Compound, Space group, Method, Result
Y₃BS₂, Fddd, r2SCAN, avg. Bader vol. (Y) 15.1 Å³; avg. Bader vol. (B) 25.1 Å³; avg. Bader vol. (S) 27.4 Å³
Cu₆Rh, R3̄m, r2SCAN, avg. Bader vol. (Rh) 15.5 Å³; avg. Bader vol. (Cu) 11.3 Å³
K₃TmP₂O₈, P2₁/m, r2SCAN, avg. Bader vol. (K) 17.7 Å³; avg. Bader vol. (Tm) 12.2 Å³; avg. Bader vol. (P) 2.7 Å³; avg. Bader vol. (O) 15.0 Å³
Sc2Pd2Au, C2/c, r2SCAN, avg. Bader vol. (Sc) 11.0 Å³; avg. Bader vol. (Pd) 21.6 Å³; avg. Bader vol. (Au) 24.6 Å³
RbCs₄At₅, Immm, r2SCAN+rVV10, avg. Bader vol. (Cs) 43.0 Å³; avg. Bader vol. (Rb) 32.7 Å³; avg. Bader vol. (At) 71.0 Å³
PuPdCsCl₆, P312, r2SCAN+U, avg. Bader vol. (Cs) 39.4 Å³; avg. Bader vol. (Pd) 16.0 Å³; avg. Bader vol. (Pu) 20.5 Å³; avg. Bader vol. (Cl) 33.1 Å³
AlZnAu₂Mg, P3m1, r2SCAN, avg. Bader vol. (Mg) 5.9 Å³; avg. Bader vol. (Au) 29.8 Å³; avg. Bader vol. (Zn) 14.9 Å³; avg. Bader vol. (Al) 9.7 Å³
ZnCo₂Ti₆, Immm, r2SCAN, avg. Bader vol. (Ti) 13.1 Å³; avg. Bader vol. (Co) 19.0 Å³; avg. Bader vol. (Zn) 21.7 Å³
Zn₂MgSe₃, Cc, r2SCAN, avg. Bader vol. (Mg) 6.8 Å³; avg. Bader vol. (Zn) 14.8 Å³; avg. Bader vol. (Se) 35.7 Å³
half-Heusler SnIrTi, -, r2SCAN, avg. Bader vol. (Ti) 11.1 Å³; avg. Bader vol. (Ir) 26.7 Å³; avg. Bader vol. (Sn) 21.0 Å³
PuSrTlBr₆, P3̄1c, r2SCAN+U, avg. Bader vol. (Tl) 35.0 Å³; avg. Bader vol. (Sr) 19.9 Å³; avg. Bader vol. (Pu) 21.6 Å³; avg. Bader vol. (Br) 44.7 Å³
Ti₄GeN₂, Cmcm, r2SCAN, avg. Bader vol. (Ti) 10.0 Å³; avg. Bader vol. (Ge) 22.4 Å³; avg. Bader vol. (N) 11.9 Å³
VNbCP, P6̄m2, r2SCAN, avg. Bader vol. (Nb) 11.8 Å³; avg. Bader vol. (V) 8.5 Å³; avg. Bader vol. (C) 11.4 Å³; avg. Bader vol. (P) 17.7 Å³
PbPaWO6, P-31c, r2SCAN, avg. Bader vol. (Pb) 22.6 Å³; avg. Bader vol. (Pa) 16.7 Å³; avg. Bader vol. (W) 9.9 Å³; avg. Bader vol. (O) 15.3 Å³
beta-GaNi, -, r2SCAN, avg. Bader vol. (Ni) 12.0 Å³; avg. Bader vol. (Ga) 11.8 Å³
FeLaSi₂, Pnma, r2SCAN, avg. Bader vol. (La) 21.2 Å³; avg. Bader vol. (Fe) 14.2 Å³; avg. Bader vol. (Si) 19.7 Å³